First-principles data

## theta-Al2O3 (C2/m), -3% biaxial strain in the (001) plane
PBE+D3 results
orientationally averaged effective hole mass (harmonic average): 4.103 m_0

## CSiO4 (C2)
PBEsol0 results
calculated bandgap: 8.78 eV